TaW2ReSe8 [Pmm2]; PBEsol+SOC; DOS within ~0.4 eV of EF: 0.385 states/eV per atom; maximum local spin moment: 0.047 μ_B
LaY3Si4 [Amm2]; MACE-MPA-0 (machine-learned potential); Hill-averaged shear modulus GH: 54.90 GPa; Young's modulus E in the Hill approximation: 132.1 GPa; ω_max(Γ) of the simulation cell: 340.6 cm⁻¹; excess enthalpy over a mechanical mixture of Cmcm LaSi and Cmcm YSi: 26.65 meV/atom; Poisson's ratio νH in the Hill approximation: 0.203; polycrystalline longitudinal sound velocity: 5.586 km/s